- Pt5Sn2 (P4/mmm): PBEsol formation energy from the elements -0.4 eV/atom
- BaPtAs2 (Cmcm): BEEF-vdW (remark: doubtful: it includes the strain energy of another functional's geometry) formation energy from the elements -0.8 eV/atom
- Sr4PdCuZn2 (P-6): PET-OMat-S (machine-learned potential) formation energy from the elements -0.3 eV/atom
- HfSn4Se10 (P-3m1): rev-vdW-DF2 formation energy from the elements -0.5 eV/atom
- LaPb (Pm-3m): WC formation energy from the elements -0.6 eV/atom
- Ti3Sb (Cmcm): PBEsol formation energy from the elements -0.4 eV/atom
- TaTiPtAl3 (P-3m1), P-3m1 order with 62% unlike pairs: PET-MAD-S 1.6 (machine-learned potential) formation energy from the elements -0.7 eV/atom
- MgZrPd2 (Cmmm): PET-OMAD-S (machine-learned potential) formation energy from the elements -0.7 eV/atom